DFT results

formula & space group & case & functional & remark & result \\
\hline
Cd$_7$S$_2$Se$_5$ & Immm & Immm order with 43% unlike pairs & GGA-PBE & - & calculated density 6.467 g/cm3; average nearest-neighbor distance 2.808 Å; length of lattice vector a 4.005 Å; lattice parameter b 5.681 Å; unit-cell parameter c 28.12 Å \\
Pd$_5$NiGe$_3$ & Amm2 & +3.6% uniaxial strain along [010] & GGA-PBEsol & - & electronic density of states near the Fermi level (within about 0.2 eV) 0.242 states/eV per atom; energy relative to the unstrained structure 5.462 meV/atom; stress along the uniaxial loading direction (positive for tension) 3.255 GPa \\
Ba2ZrRuO6 & Cmmm & on the lattice of Ba2TiRuO6 & r²SCAN & doubtful & largest local spin magnetic moment μ$_{spin}$ 1.421 μ_B \\
Al1 Ga2 In1 S6 & #8 & - & MACE-MPA-0 (machine-learned potential) & - & E$_{form}$ -0.70 eV atom⁻¹ \\
Zn$_2$SSe & P3m1 & - & HSE03 & - & calculated lowest direct bandgap 2.528 eV \\
strontium nitride chloride & R$\bar{3}$m & - & GGA-PBEsol & - & softest optical mode frequency at q = 0 (negative if unstable) 108.5 cm⁻¹ \\
SrRuN$_2$ & P4/nmm & on the lattice of SrSnN2 & GGA-PBE & - & average nearest-neighbor distance 2.199 Å; Ru-site bond length averaged over the 5 nearest neighbours 2.096 Å \\
Pb$_2$TiSnO$_6$ & Pmm2 & -0.5% biaxial strain in the (001) plane & GGA-PBE & - & cell volume per atom 13.8 A^3/atom \\
V2Se3Te & - & sheet & GGA-PBEsol & - & magnetic moment 0.33 Bohr magnetons per atom \\
Cs$_3$RbCl$_4$ & Cmmm & +2% uniaxial strain along [010] & PET-OMat-S (machine-learned potential) & - & cell volume per atom 36.5 A^3/atom \\
ZnInAlO4 & Imma & -4.5% uniaxial strain along [010] & GLLB-SC & - & electron band mass 0.32 mₑ \\
TeSe & P3$_2$21 & -0.8% biaxial strain in the (0001) plane & PBE+D3(BJ) & without LO-TO splitting & highest optical phonon frequency at Γ 177 cm⁻¹ \\
tetragonal perovskite barium titanium oxide & - & +2% biaxial strain in the (110) plane & GGA-PBEsol & - & relative change in the (110) interplanar spacing -0.990 % \\
Ta$_3$V$_8$W & R3m & +2.4% biaxial strain in the (0001) plane & GGA-PBE & - & length of lattice vector a 5.138 Å; unit-cell parameter c 23.97 Å; calculated density 10.31 g/cm3; average nearest-neighbor distance 2.621 Å; minimum first-shell distance around V 2.474 Å; maximum first-shell V–neighbour separation r$_{max}$ 2.575 Å \\
MgHg3S2Te2 & P3m1 & - & GGA-PBE & - & calculated density 6.395 g/cm3; average nearest-neighbor distance 2.651 Å; length of lattice vector a 4.430 Å; unit-cell parameter c 14.45 Å; Hg-site bond length averaged over the 4 nearest neighbours 2.766 Å \\
Ba$_2$ZrVS$_6$ & P$\bar{3}$m1 & -0.75% biaxial strain in the (11-20) plane & GGA-PBE & - & cell volume per atom 23.9 A^3/atom \\
NaNbSe$_2$ & P6$_3$/mmc & -2.4% biaxial strain in the (0001) plane & GGA-PBEsol & - & electron band mass 0.45 mₑ \\
ferrous sulfide & P4/nmm & - & rev-vdW-DF2 & doubtful & total-energy difference E − E_P63/mmc -179.3 meV/atom \\
GaAlSb2 & P3m1 & - & vdW-DF & - & cell volume per atom 32.0 A^3/atom \\
CsKMnF$_6$ & F$\bar{4}$3m & on the lattice of CsRbMnF6 & r²SCAN & - & largest local spin magnetic moment μ$_{spin}$ 2.780 μ_B \\
GaSbN$_2$ & P3m1 & on the lattice of GaAlN2 & LDA & - & electronic density of states near the Fermi level (within about 0.2 eV) 0.303 states/eV per atom; Fermi velocity averaged over the Fermi surface 4.292 10⁵ m/s \\
Al2PAs & R3m & - & PBE+D4 & - & cell volume per atom 21.5 A^3/atom \\
AuAg$_3$In & R3m & - & r²SCAN & doubtful & electronic density of states near the Fermi level (within about 0.2 eV) 0.318 states/eV per atom \\
germanium monoselenide & - & ultrathin sheet, +1.5% uniaxial strain along a shortest lattice vector & r²SCAN & - & electron affinity 3.39 eV \\